{"compound": "3C-SiC", "space_group": "F-43m", "system": "-1.5% uniaxial strain along [110]", "method": "r²SCAN", "energy relative to the unstrained cell [meV/atom]": 3.762, "uniaxial stress, positive in tension [GPa]": -7.583}
{"compound": "ordered Mg₀.₂₅Zn₀.₇₅O", "space_group": "Pmm2", "system": "uniaxial strain ε = +1.6% along [100]", "method": "r²SCAN", "energy relative to the unstrained cell [meV/atom]": 1.000, "uniaxial stress, positive in tension [GPa]": 1.727}
{"compound": "TaWMo₂", "space_group": "P2/m", "system": "(001) biaxial strain, ε = +2%", "method": "EAM (force field)", "energy relative to the unstrained cell [meV/atom]": 17.36, "mean in-plane stress, positive in tension [GPa]": 8.374}
{"compound": "Mg2SnSiO6", "space_group": "R3", "system": "+3% uniaxial strain along [0001]", "method": "rigid-ion Morse (force field)", "energy relative to the unstrained cell [meV/atom]": 6.417, "uniaxial stress, positive in tension [GPa]": 6.559}
{"compound": "Al2Cu", "space_group": "P-3m1", "system": "+1.5% biaxial strain in the (11-20) plane", "method": "EAM (force field)", "remark": "doubtful: it relaxed to a cell whose proportions differ from the given one's by over 8%", "energy relative to the unstrained cell [meV/atom]": 3.359, "mean in-plane stress, positive in tension [GPa]": 2.313}
{"compound": "ordered In₀.₅GaAl₀.₅O₃", "space_group": "Cm", "system": "uniaxial strain ε = +2% along [010]", "method": "r²SCAN", "remark": "doubtful: it includes the strain energy of another functional's geometry", "energy relative to the unstrained cell [meV/atom]": 4.138}
{"compound": "RbScO2", "space_group": "P63/mmc", "system": "-1.5% biaxial strain in the (0001) plane", "method": "PET-MAD-S 1.6 (machine-learned potential)", "energy relative to the unstrained cell [meV/atom]": 5.735, "mean in-plane stress, positive in tension [GPa]": -4.286}
{"compound": "WTiO₄", "space_group": "C2/m", "system": "(001) biaxial strain, ε = -1.5%", "method": "MACE-MPA-0 (machine-learned potential)", "energy relative to the unstrained cell [meV/atom]": 4.572, "mean in-plane stress, positive in tension [GPa]": -3.841}
{"compound": "InGa2Sb3", "space_group": "I-4m2", "system": "+1.2% biaxial strain in the (100) plane", "method": "r²SCAN", "energy relative to the unstrained cell [meV/atom]": 2.608, "mean in-plane stress, positive in tension [GPa]": 1.126}
{"compound": "ordered Ga₀.₇₅Al₀.₂₅P₀.₅As₀.₅", "space_group": "Pm", "system": "biaxially strained by +1.6% in the (001) plane, cell otherwise fixed", "method": "PBE", "energy relative to the unstrained cell [meV/atom]": 5.631, "mean in-plane stress, positive in tension [GPa]": 2.580}
{"compound": "Au2In", "space_group": "Amm2", "system": "+3% biaxial strain in the (001) plane, other dimensions held", "method": "PBE", "remark": "doubtful", "energy relative to the unstrained cell [meV/atom]": 21.38}
{"compound": "La₂YAl₃O₉", "space_group": "Cmmm", "system": "biaxially strained by +1.6% in the (001) plane, cell otherwise fixed", "method": "MACE-MPA-0 (machine-learned potential)", "energy relative to the unstrained cell [meV/atom]": 7.734, "mean in-plane stress, positive in tension [GPa]": 6.894}